Calculated properties

crystal; case; method; remark; energy relative to the preferred form with site symmetry m [eV]; mean bond distance between the selenium atom and its first neighbours [Å]; shortest nearest-neighbour bond length at the selenium atom [Å]; longest bond distance from Se to its first coordination shell [Å]; displacement of the Se atom from its ideal lattice site [Å]
SnO2 (P42/mnm) with Se on 3.12% of the O sites (1.7×10²¹ cm⁻³); periodic array of neutral dopants, at the undoped r2SCAN lattice, a competing form, site symmetry mm2; r²SCAN; not checked against measurements; 0.25; 2.365; 2.347; 2.374; 0.09